First-principles data

In3SnO6 (Ibca, #73) | r2SCAN meta-GGA | cell volume per atom 13.4 A^3/atom
ThS (P6_3/mmc, #194) | r2SCAN meta-GGA | D_calc 9.19 g/cm3 | energy relative to the most stable decomposition products 166 meV per atom | cohesive energy E_c 6.32 eV per atom | density of states at the Fermi level 0.74 per eV per atom; vs experiment: ThS (Fm-3m): cohesive energy = 6.55 eV per atom (heat of atomization); ThS (NaCl type, Fm-3m): density = 9.54 g/cm³ (X-ray density, X-ray diffraction)
Pd2Pt (Immm, #71), (015) facet | r2SCAN+rVV10 | surface energy σ 2.07 J m⁻²
Mg3P2 (Ia-3, #206) | DD-r2SCANH | calculated band-gap energy 2.68 eV; vs experiment: band gap = 1.6 eV (approximate value)
ZnIr2Se4 (Fd-3m, #227) | HSE06 hybrid DFT | calculated minimum direct band gap 1.70 eV
Cs2KSb (P63/mmc), temperature: 300, bands: hse06, carriers: holes, doping: 19 | phonons at Γ and the response to a field (r2SCAN+rVV10) | DC dielectric constant specified in the AMSET settings 9.9 | effective polar-optical-phonon (POP) energy 12 meV
AgHgCdInS4 (I-4, #82), (101) facet | r2SCAN+rVV10 (remark: may be polar) | surface energy σ 0.66 J m⁻²
CuZn2Au3Si2Te8 (P-4, #81), (110) facet | r2SCAN meta-GGA (remark: may be polar) | surface energy σ 0.28 J m⁻²
Bi5In2O12 (C2/m) | r2SCAN meta-GGA | net magnetic moment μ 0.00 μB/atom
ScMoC2 (P63/mmc), (20-23) surface | r2SCAN meta-GGA | surface energy σ 2.22 J m⁻²
MgPdAs (I4/mmm, #139), (112) facet | DFT (PBEsol) | WF 4.48 eV
Ba2Sr4Ge3N4 (Ccce), temperature: 300 | Boltzmann equation in r2SCAN | r2SCAN BTE mode-averaged phonon linewidth normalized by frequency at 300 K 3.63 % | ratio of coherence conductivity κ_c to total lattice thermal conductivity κ_L at 300 K (BTE with the r2SCAN functional) 13.00 %